Calculated properties

We ran r²SCAN on BaTiO3 (C2/c) (at 300 K) and found that its frequency below which heat is carried (50%) is 61 cm-1 and its frequency below which heat is carried (90%) is 354 cm-1.
When conduction electrons in CsCa(N3)3·H2O (P-1) is calculated with r2SCAN + spin-orbit coupling, the Seebeck coefficient at 900 K (doping 1e+18 per cm³) is -723 μV/K, the Seebeck coefficient at 900 K (doping 1e+19 per cm³) is -525 μV/K, the Seebeck coefficient at 900 K (doping 1e+20 per cm³) is -326 μV/K and the Seebeck coefficient at 900 K (doping 1e+21 per cm³) is -127 μV/K.